DFT results

HSE06+D3(BJ) run on O_i near the a-HfO2/1L-WSe2 interface, 0.2 Å into the monolayer WSe2 from interface 1, bonded to 1 Hf + 1 Se at charge 0, bonded to 3 Hf at charge -2 (remark: one site in one model; a metastable level; this method missed its lab check; includes rebonding) finished: vertical -1 → 0 transition level above the valence band maximum of monolayer WSe2 = 0.24 eV, E_rel (q: -1 → 0, after the vertical transition) = 0.91 eV, configuration coordinate displacement ΔQ for the 0/-1 transition = 7.4 amu^½ Å